DFT results

Zn3Cd2HgS6 (P1) by PBE+D3(BJ) (remark: doubtful: it includes the strain energy of another functional's geometry) => excess enthalpy over a mechanical mixture of Cm ZnHgS₂ and Cm ZnCdS₂ 0.528 meV/atom